Calculated properties

At the HSE06 on r²SCAN geometries level, an In atom (bonded to 5 O; 2.95 Å from the defect) at interstitial H (charge +1; as a hydroxyl; nearest metals Ga at 2.4 Å, In at 2.7 Å, Zn at 2.9 Å, In at 2.9 Å and Zn at 3.2 Å) in low-density amorphous InGaZnO$_{4}$ (4.75 g/cm³) (remark: such values missed their lab check, which had only other elements; a learned potential made the glass) shows a ¹¹⁵In nuclear quadrupole coupling constant (C_Q) of 201 MHz.